* pair of neutral Xe and Pb atoms in vacuum, zero of energy at infinitely separated atoms, lowest electronic state obtained: scalar-relativistic r2SCAN (remark: not checked against measurements) pair potential V(r) at r = 0.9 Å 614.4 eV, pair potential V(r) at r = 1 Å 392.9 eV, pair potential V(r) at r = 1.1 Å 255.7 eV